Calculated properties

[HSEsol] TaB (tantalum monoboride) (#63), +1.6% biaxial strain in the (001) plane (remark: without LO-TO splitting): highest-frequency Γ mode without LO–TO splitting = 649 cm^-1
[r2SCAN meta-GGA] Y4SbAs3 (#221): K0 = 76 GPa
[r2SCAN meta-GGA] NaCdAs (#216): calculated band gap = 0.00 eV
[r2SCAN meta-GGA] InAl2AsP2 (#156): formation energy = -0.58 eV atom⁻¹
[DFT-LDA] InAlTe2 (#166): density of states within about 0.2 eV of the Fermi energy = 0.353 states/eV per atom, Fermi velocity averaged over the Fermi surface = 7.402 10⁵ m/s, Drude ħω_p (rms average over x, y and z) = 3.627 eV, intraband plasma frequency ωp (E ∥ ab) = 3.400 eV, c-axis Drude plasma frequency = 4.043 eV, orientationally averaged ρλ figure of merit = 30.16 10⁻¹⁶ Ω m²
[r2SCAN meta-GGA] ZrAuCu4 (#191) (remark: without LO-TO splitting): highest-frequency Γ mode without LO–TO splitting = 231 cm^-1
[DFT (PBEsol)] Zr2WMo3 (#166): ρ(300 K) = 12.3 micro-ohm cm
[BLYP] TiVCo2Bi2 (#115): magnetic moment = 0.17 μ_B/atom
[OFR2] Sr2AuAl (R3m): formation energy = -0.50 eV atom⁻¹
[DFT (PBEsol)] Sc2Zr2Au (#139): product of resistivity and electron mean free path along the c direction = 11.98 10⁻¹⁶ Ω m²
[DFT (PBEsol)] YSeF (yttrium fluoroselenide) (#186) (remark: without LO-TO splitting): highest-frequency Γ mode without LO–TO splitting = 297 cm^-1
[r2SCAN-L] BaTl2Te4 (#66): formation energy = -0.69 eV atom⁻¹
[HSE06 hybrid DFT] SrGaAlSe4 (#125): electron band mass = 0.32 m0
[HSE06 hybrid DFT] ZnSiO3 (zinc metasilicate) (#161): frequency of the lowest Γ-point optical mode (negative values denote imaginary frequencies) = 109.5 cm^-1
[DFT (PBEsol)] MgSn5 (P-62m), +1.5% uniaxial strain along [0001] (remark: without LO-TO splitting): highest-frequency Γ mode without LO–TO splitting = 148 cm^-1
[DFT (PBEsol)] YSbS3 (P21/m): elastic Debye temperature θD = 311.9 K